compound	symmetry	system	theory	remark	result
Ba3Gd2Se6	I4/mmm	-	DFT-PBEsol	-	hole effective mass (harmonic mean over directions) 0.539 m0; highest spin moment of any atom 6.775 Bohr magnetons
C6H6AlIO2	P-1	at 1 GPa	AK13	doubtful	hole effective mass (harmonic mean over directions) 3.885 m0
CaB$_2$O$_3$F$_2$	P31m	on the lattice of SrB2O3F2	DFT-r2SCAN	doubtful	hole effective mass (harmonic mean over directions) 1.741 m0
α-GeSe	Pnma	-	DFT (LDA)	-	hole effective mass (harmonic mean over directions) 1.407 m0
orthorhombic TaLaO$_4$	-	+2.25% shear strain between [001] and [100]	DFT-PBEsol	doubtful	hole effective mass (harmonic mean over directions) 2.334 m0
C$_7$H$_8$S	P2$_1$	-	rVV10	-	hole effective mass (harmonic mean over directions) 6.352 m0
Na2UF8	I4/mmm	+3.6% biaxial strain in the (001) plane, other dimensions held	DFT-r2SCAN	-	hole effective mass (harmonic mean over directions) 4.543 m0; strain energy per atom 5.190 meV/atom; mean biaxial stress (tension positive) 1.443 GPa
CdH$_{12}$TeO$_9$	R3	at 3 GPa	mBEEF	doubtful	hole effective mass (harmonic mean over directions) 4.636 m0
SnGe$_3$Se$_3$Te	Pm	+2.25% shear strain between [010] and [100]	GLLB-SC	-	hole effective mass (harmonic mean over directions) 0.441 m0
NaCs$_3$S$_4$	Immm	-	DFT-r2SCAN	-	hole effective mass (harmonic mean over directions) 1.288 m0
AlScCl$_6$	-	free-standing 2D crystal, +3% biaxial strain in its plane	SCAN	doubtful	hole effective mass (harmonic mean over directions) 2.486 m0
Tl$_2$NaKCl$_8$	I$\bar{4}$	-1% uniaxial strain along [100]	DFT-PBEsol	doubtful	hole effective mass (harmonic mean over directions) 2.289 m0